La2Ni [C2/m], neutral vacancy on the Ni sublattice (VNi), 30-atom cell, La-rich; DFT-r2SCAN (remark: doubtful: it includes the strain energy of another functional's geometry); energy of formation: 0.16 eV
NbAuAl [P63/mmc], neutral vacancy on the Nb sublattice (VNb), 36-atom cell, from the pure elements; DFT-PBEsol; energy of formation: 1.05 eV
Zr2TiMo3N6 [P312], neutral vacancy on the N sublattice (VN), 36-atom cell, from the pure elements; DFT-HSE06 (remark: doubtful: it includes the strain energy of another functional's geometry); energy of formation: 2.68 eV
B7P4AsSb2 [Cm], neutral vacancy on the P sublattice (VP) (site 2 of 4), 28-atom cell, from the pure elements; DFT-HSE06 (remark: doubtful: it includes the strain energy of another functional's geometry); energy of formation: 6.25 eV
Cd5S3Se2 [Immm], neutral vacancy on the Se sublattice (VSe), 30-atom cell, from the pure elements; r2SCAN-L (remark: doubtful: it includes the strain energy of another functional's geometry); energy of formation: 2.40 eV
VCo4Al5 [P4/mmm], neutral Al-on-Co antisite (Al_Co) (site 1 of 2), 40-atom cell, from the pure elements; DFT-PBEsol; energy of formation: 1.80 eV
SrPdRuGe2 [I-4m2], neutral vacancy on the Ge sublattice (VGe), 25-atom cell, from the pure elements; PET-MAD-S 1.6 (machine-learned potential); energy of formation: 2.42 eV
Zr2Nb2WC5 [Cm], neutral vacancy on the C sublattice (VC) (site 2 of 5), 30-atom cell, from the pure elements; DFT-HSE06 (remark: doubtful: it includes the strain energy of another functional's geometry); energy of formation: 0.15 eV
CaIrSn [P31m], neutral vacancy on the Ir sublattice (VIr) (next to 6 Ca and 3 Sn), 27-atom cell, from the pure elements; DFT-r2SCAN; energy of formation: 0.46 eV
Mg4Au5Al [P4/mmm], neutral vacancy on the Au sublattice (VAu) (site 1 of 3), 40-atom cell, from the pure elements; DFT-r2SCAN; energy of formation: 1.20 eV
Ba3ScTi2O9 [P-3m1], neutral Ti vacancy, 30-atom cell, from the pure elements; MACE-MPA-0 (machine-learned potential); energy of formation: 14.47 eV
Ti5Al2N3 [R-3m], neutral Ti vacancy (site 1 of 3), 40-atom cell, from the pure elements; r2SCAN+rVV10; energy of formation: 3.78 eV
Sc2ZrAl5 [I4/mmm], neutral vacancy on the Zr sublattice (VZr), 32-atom cell, from the pure elements; PET-OMat-S (machine-learned potential); energy of formation: 2.72 eV
In4Ga2AlP7 [R3m], neutral In vacancy (site 4 of 4), 42-atom cell, from the pure elements; DFT-r2SCAN; energy of formation: 4.34 eV
Ag6Cu5Al [Amm2], neutral vacancy on the Cu sublattice (VCu) (next to 7 Ag and 5 Cu), 36-atom cell, from the pure elements; DFT-HSE06 (remark: doubtful: it includes the strain energy of another functional's geometry); energy of formation: 0.69 eV
RbPt2Se3 [R-3m], neutral Se vacancy, 24-atom cell, from the pure elements; DFT (LDA) (remark: doubtful: it includes the strain energy of another functional's geometry); energy of formation: 2.91 eV